| Crystal | Symmetry | Functional | Result |
|---|---|---|---|
| Ta2NbC3 | Pmc21 | LDA | density of states N(E) averaged over approximately E_F ± 0.4 eV 0.452 states/eV per atom |
| manganese tin phosphide (Mn3SnP) | R-3m | RPBE | density of states N(E) averaged over approximately E_F ± 0.4 eV 0.554 states/eV per atom; largest local magnetic moment (spin contribution) 2.931 Bohr magnetons |
| TiZn2 intermetallic | P63/mmc | LAK | density of states N(E) averaged over approximately E_F ± 0.4 eV 0.441 states/eV per atom; degree of spin polarisation around E_F -5.27 %; largest local magnetic moment (spin contribution) 1.008 Bohr magnetons |
| Ti3SiS8 | C2/m | GFN1-xTB (tight binding) | density of states N(E) averaged over approximately E_F ± 0.4 eV 0.475 states/eV per atom; modulus of rigidity (Hill average) 59.15 GPa; polycrystalline Young's modulus (Hill) 137.3 GPa |